Formula; Space group; System; Method; Remark; Result
Ba₂CaB₂O₆ (100) surface; C2/m, #12; d_slab = 12.6 Å; GGA-PBEsol; -; ionization energy 4.09 eV
Na₄SnS₄ (001) surface; P-42₁c, #114; d_slab = 7.0 Å; HSE06@PBE; -; calculated E_g (direct) 3.035 eV
Ge3SiO8; C2/m; neutral O vacancy (site 3 of 3), 36-atom cell, from the pure elements; GGA-PBE; doubtful: it includes the strain energy of another functional's geometry; ΔE_f 3.98 eV
In3GaO6; R3; Sn substituting for In (site 3 of 3), 1 in 12; DFT-LDA; doubtful: it includes the strain energy of another functional's geometry; substitution energy E_sub 0.61 eV